Computed values

(110) AlZn<sub>3</sub> surface (P4/mmm, tetragonal), 7.8 Å thick by mBEEF -> D(E) averaged from about 0.2 eV below to about 0.2 eV above E<sub>F</sub> 0.389 states/eV per atom
(100) Sn<sub>2</sub>AgLa<sub>2</sub> surface (P4/mbm, tetragonal), 15.2 Å thick by r²SCAN -> D(E) averaged from about 0.2 eV below to about 0.2 eV above E<sub>F</sub> 0.646 states/eV per atom
WIr (P4/mmm) by PBEsol -> D(E) averaged from about 0.2 eV below to about 0.2 eV above E<sub>F</sub> 0.434 states/eV per atom, average electron speed at the Fermi level 7.989 10⁵ m/s
(10-10) SnAuSc surface (P6<sub>3</sub>mc, hexagonal), 15.7 Å thick by GAM -> D(E) averaged from about 0.2 eV below to about 0.2 eV above E<sub>F</sub> 0.403 states/eV per atom
Ti5TaN6 (C2/m), (010) surface, 13.5 Å film by r2SCAN+D3(BJ)-ATM+SOC -> D(E) averaged from about 0.2 eV below to about 0.2 eV above E<sub>F</sub> 0.416 states/eV per atom
(100) RuV<sub>7</sub> surface (I4/mmm, tetragonal), 6.3 Å thick by vdW-DF2 -> D(E) averaged from about 0.2 eV below to about 0.2 eV above E<sub>F</sub> 1.367 states/eV per atom
(100) Pd<sub>2</sub>YSi<sub>2</sub> surface (I4/mmm, tetragonal), 6.1 Å thick by r2SCAN+SOC -> D(E) averaged from about 0.2 eV below to about 0.2 eV above E<sub>F</sub> 0.614 states/eV per atom
ZrRuIn, (010) film, about 12 Å thick ({001} on the underlying tetragonal axes) by HSE06 -> D(E) averaged from about 0.2 eV below to about 0.2 eV above E<sub>F</sub> 0.653 states/eV per atom
(100) InAu<sub>8</sub> surface (C2/m, monoclinic), 4.3 Å thick by HSE06 (remark: doubtful) -> D(E) averaged from about 0.2 eV below to about 0.2 eV above E<sub>F</sub> 0.224 states/eV per atom
(010) Al<sub>6</sub>CuNiPt<sub>2</sub> surface (Cm, monoclinic), 8.3 Å thick by HSE06 (remark: doubtful) -> D(E) averaged from about 0.2 eV below to about 0.2 eV above E<sub>F</sub> 0.294 states/eV per atom
(100) MnV<sub>10</sub> surface (C2/m, monoclinic), 13.7 Å thick by OFR2 -> D(E) averaged from about 0.2 eV below to about 0.2 eV above E<sub>F</sub> 1.377 states/eV per atom
(100) Au<sub>5</sub>MgSr surface (I-4m2, tetragonal), 10.7 Å thick by r²SCAN -> D(E) averaged from about 0.2 eV below to about 0.2 eV above E<sub>F</sub> 0.354 states/eV per atom